Calculated properties

Compound & Space group & Method & Result \\
\hline
SbI3Br2Cl6 & P-1 & r2SCAN+rVV10 & slope of E$_{g}$ versus pressure -162 meV/GPa; calculated change in band gap per unit volumetric strain 1.54 eV; calculated volume deformation potential of the minimum direct band gap 1.36 eV; incompressibility K 9.5 GPa \\
MnSc2S4 & Fd-3m & r²SCAN & slope of E$_{g}$ versus pressure -33.6 meV/GPa; calculated change in band gap per unit volumetric strain 2.57 eV; calculated volume deformation potential of the minimum direct band gap 2.57 eV; d ln M/d ln V 0.08; incompressibility K 76.5 GPa \\
Sr$_{3}$TeS$_{2}$ & P-3m1 & r2SCAN+rVV10 & slope of E$_{g}$ versus pressure -59.9 meV/GPa; calculated change in band gap per unit volumetric strain 2.82 eV; calculated volume deformation potential of the minimum direct band gap 2.11 eV; incompressibility K 47.2 GPa \\
HgZn$_{2}$Te$_{3}$ & Cc & r2SCAN+rVV10 & slope of E$_{g}$ versus pressure 80.9 meV/GPa; calculated change in band gap per unit volumetric strain -3.98 eV; calculated volume deformation potential of the minimum direct band gap -3.98 eV; incompressibility K 49.2 GPa \\
Zn2SnGeN4 & I-4 & r²SCAN & slope of E$_{g}$ versus pressure 24.4 meV/GPa; calculated change in band gap per unit volumetric strain -4.09 eV; calculated volume deformation potential of the minimum direct band gap -4.09 eV; incompressibility K 168 GPa \\
mottramite (PbCuVO$_{4}$(OH)) & - & r²SCAN & slope of E$_{g}$ versus pressure -31.5 meV/GPa; calculated change in band gap per unit volumetric strain 2.45 eV; calculated volume deformation potential of the minimum direct band gap 2.23 eV; d ln M/d ln V 0.08; incompressibility K 77.9 GPa \\
TiO(SO$_{4}$) & C2/c & r²SCAN & slope of E$_{g}$ versus pressure 19.6 meV/GPa; calculated change in band gap per unit volumetric strain -1.18 eV; calculated volume deformation potential of the minimum direct band gap -1.36 eV; incompressibility K 60.3 GPa \\
C$_{24}$H$_{22}$Cl$_{2}$N$_{4}$O$_{6}$ & P-1 & r2SCAN+rVV10 & slope of E$_{g}$ versus pressure -56.4 meV/GPa; calculated change in band gap per unit volumetric strain 0.91 eV; calculated volume deformation potential of the minimum direct band gap 0.87 eV; incompressibility K 16.2 GPa \\
BiMgMnO$_{6}$ & P-1 & r²SCAN & slope of E$_{g}$ versus pressure 8.7 meV/GPa; calculated change in band gap per unit volumetric strain -1.03 eV; calculated volume deformation potential of the minimum direct band gap -1.24 eV; d ln M/d ln V 0.17; incompressibility K 119 GPa \\
HfTaO$_{3}$N & P2$_{1}$ & r²SCAN & slope of E$_{g}$ versus pressure -3.1 meV/GPa; calculated change in band gap per unit volumetric strain 0.73 eV; calculated volume deformation potential of the minimum direct band gap 0.33 eV; incompressibility K 239 GPa \\
Hg$_{2}$SnSe$_{4}$ & I-4 & r2SCAN+rVV10 & slope of E$_{g}$ versus pressure -16.8 meV/GPa; calculated change in band gap per unit volumetric strain 0.59 eV; calculated volume deformation potential of the minimum direct band gap 0.59 eV; incompressibility K 35.0 GPa \\
Rb$_{2}$Pb$_{2}$Ge$_{2}$O$_{7}$ & P-3m1 & r²SCAN & slope of E$_{g}$ versus pressure -32.3 meV/GPa; calculated change in band gap per unit volumetric strain 1.25 eV; calculated volume deformation potential of the minimum direct band gap 0.52 eV; incompressibility K 38.9 GPa \\